Computed values

At the r²SCAN+rVV10 shifted to the HSE06 gap level, RbTlSnS3 (Cmcm) shows a refractive index at long wavelengths of 2.37, an electronic permittivity of 5.61, a refractive index at 589 nm of 2.59, a birefringence at long wavelengths of 0.052, a birefringence at 589 nm of 0.058 and an onset of direct absorption at 1 per μm of 2.48 eV.

At the r²SCAN+rVV10 shifted to the HSE06 gap level, La[B(OH)4](SO4)·H2O (P-1) shows a refractive index at long wavelengths of 1.58, an electronic permittivity of 2.49, a refractive index at 589 nm of 1.59, a birefringence at long wavelengths of 0.031, a birefringence at 589 nm of 0.032 and a Abbe number of 87.

According to r²SCAN shifted to the HSE06 gap, LuTa7O19 (P-6c2) has a refractive index at long wavelengths of 2.15, an electronic permittivity of 4.63, a refractive index at 589 nm of 2.21, a birefringence at long wavelengths of 0.057, a birefringence at 589 nm of 0.068 and a Abbe number of 30.

According to r²SCAN+rVV10 shifted to the HSE06 gap, Al(HPO4)(H2PO4)·4H2O (P2_1) has a refractive index at long wavelengths of 1.54, an electronic permittivity of 2.36, a refractive index at 589 nm of 1.54, a birefringence at long wavelengths of 0.034, a birefringence at 589 nm of 0.035 and a Abbe number of 96.

According to r²SCAN+U+rVV10 shifted to the HSE06 gap, FeOF (Pmmn) has a refractive index at long wavelengths of 2.00, an electronic permittivity of 3.98, a refractive index at 589 nm of 2.08, a birefringence at long wavelengths of 0.358, a birefringence at 589 nm of 0.446 and a Abbe number of 15.

According to r²SCAN shifted to the HSE06 gap, SrRhIrP2 (P3221) has a refractive index at long wavelengths of 5.51, an electronic permittivity of 30.4, a refractive index at 589 nm of 3.77, a birefringence at long wavelengths of 0.323, a birefringence at 589 nm of 1.157 and an onset of direct absorption at 1 per μm of 0.63 eV.

At the r²SCAN+rVV10 shifted to the HSE06 gap level, Rb2In2As2O (C2/m) shows a refractive index at long wavelengths of 2.62, an electronic permittivity of 6.84, a refractive index at 589 nm of 3.03, a birefringence at long wavelengths of 0.440, a birefringence at 589 nm of 0.729 and an onset of direct absorption at 1 per μm of 1.64 eV.

At the r²SCAN shifted to the HSE06 gap level, EuMgH4 (Cmc2_1) shows a refractive index at long wavelengths of 2.24, an electronic permittivity of 5.01, a refractive index at 589 nm of 3.06, a birefringence at long wavelengths of 0.036, a birefringence at 589 nm of 0.400 and an onset of direct absorption at 1 per μm of 1.99 eV.

According to r²SCAN+rVV10 shifted to the HSE06 gap, NaBiGeS3 (P2_1/m) has a refractive index at long wavelengths of 2.90, an electronic permittivity of 8.41, a refractive index at 589 nm of 3.42, a birefringence at long wavelengths of 0.532, a birefringence at 589 nm of 1.349 and an onset of direct absorption at 1 per μm of 1.88 eV.

According to r²SCAN+U+rVV10 shifted to the HSE06 gap, CsBiMn2Br8 (R32) has a refractive index at long wavelengths of 1.99, an electronic permittivity of 3.96, a refractive index at 589 nm of 2.08, a birefringence at long wavelengths of 0.091, a birefringence at 589 nm of 0.116 and a Abbe number of 13.

At the r²SCAN+rVV10 shifted to the HSE06 gap level, Yb(O2)F2 (C2/m) shows a refractive index at long wavelengths of 1.99, an electronic permittivity of 3.98, a refractive index at 589 nm of 2.47, a birefringence at long wavelengths of 0.971, a birefringence at 589 nm of 1.961 and an onset of direct absorption at 1 per μm of 2.56 eV.

At the r²SCAN shifted to the HSE06 gap level, Li8Sb2Po (Immm) shows a refractive index at long wavelengths of 2.79, an electronic permittivity of 7.81, a refractive index at 589 nm of 3.27, a birefringence at long wavelengths of 0.083, a birefringence at 589 nm of 0.265 and an onset of direct absorption at 1 per μm of 1.98 eV.

At the r²SCAN+rVV10 shifted to the HSE06 gap level, Zn2AlSb(OH)12 (P-3) shows a refractive index at long wavelengths of 1.60, an electronic permittivity of 2.57, a refractive index at 589 nm of 1.62, a birefringence at long wavelengths of 0.006, a birefringence at 589 nm of 0.008 and a Abbe number of 67.

At the r²SCAN shifted to the HSE06 gap level, NaAlUO5 (C2/c) shows a refractive index at long wavelengths of 1.88, an electronic permittivity of 3.55, a refractive index at 589 nm of 1.93, a birefringence at long wavelengths of 0.052, a birefringence at 589 nm of 0.065 and a Abbe number of 25.

At the r²SCAN shifted to the HSE06 gap level, SrPb(CN2)Cl2 (Cm) shows a refractive index at long wavelengths of 1.98, an electronic permittivity of 3.93, a refractive index at 589 nm of 2.04, a birefringence at long wavelengths of 0.321, a birefringence at 589 nm of 0.364 and a Abbe number of 22.

According to r²SCAN+rVV10 shifted to the HSE06 gap, Tl3Er2YSe6 (C2/m) has a refractive index at long wavelengths of 2.73, an electronic permittivity of 7.44, a refractive index at 589 nm of 2.97, a birefringence at long wavelengths of 0.108, a birefringence at 589 nm of 0.140 and an onset of direct absorption at 1 per μm of 2.95 eV.

According to r²SCAN+U shifted to the HSE06 gap, SmMoO4 (C2/c) has a refractive index at long wavelengths of 2.26, an electronic permittivity of 5.09, a refractive index at 589 nm of 2.36, a birefringence at long wavelengths of 0.126, a birefringence at 589 nm of 0.145 and an onset of direct absorption at 1 per μm of 2.25 eV.

At the r²SCAN+U shifted to the HSE06 gap level, FeP2O6 (C2/c) shows a refractive index at long wavelengths of 1.64, an electronic permittivity of 2.70, a refractive index at 589 nm of 1.66, a birefringence at long wavelengths of 0.032, a birefringence at 589 nm of 0.033 and a Abbe number of 64.

At the r²SCAN shifted to the HSE06 gap level, AgTeO4 (Pca2_1) shows a refractive index at long wavelengths of 2.60, an electronic permittivity of 6.77, a refractive index at 589 nm of 4.08, a birefringence at long wavelengths of 0.325, a birefringence at 589 nm of 1.533 and an onset of direct absorption at 1 per μm of 1.91 eV.

According to r²SCAN shifted to the HSE06 gap, BaReO4F (C2/m) has a refractive index at long wavelengths of 1.73, an electronic permittivity of 2.98, a refractive index at 589 nm of 1.76, a birefringence at long wavelengths of 0.028, a birefringence at 589 nm of 0.029 and a Abbe number of 32.

According to r²SCAN+U+rVV10 shifted to the HSE06 gap, SnV3Br8 (R-3m) has a refractive index at long wavelengths of 2.07, an electronic permittivity of 4.28, a refractive index at 589 nm of 2.14, a birefringence at long wavelengths of 0.093, a birefringence at 589 nm of 0.107 and a Abbe number of 18.

At the r²SCAN+rVV10 shifted to the HSE06 gap level, S5I2O18 (C2/c) shows a refractive index at long wavelengths of 1.80, an electronic permittivity of 3.26, a refractive index at 589 nm of 1.84, a birefringence at long wavelengths of 0.186, a birefringence at 589 nm of 0.210 and a Abbe number of 30.

At the r²SCAN shifted to the HSE06 gap level, Ba2NbN3 (Cmce) shows a refractive index at long wavelengths of 2.43, an electronic permittivity of 5.90, a refractive index at 589 nm of 2.59, a birefringence at long wavelengths of 0.120, a birefringence at 589 nm of 0.137 and a Abbe number of 10.

According to r²SCAN+rVV10 shifted to the HSE06 gap, Na2CdPuSe4 (P2/m) has a refractive index at long wavelengths of 2.71, an electronic permittivity of 7.35, a refractive index at 589 nm of 2.65, a birefringence at long wavelengths of 0.365, a birefringence at 589 nm of 0.245 and an onset of direct absorption at 1 per μm of 1.26 eV.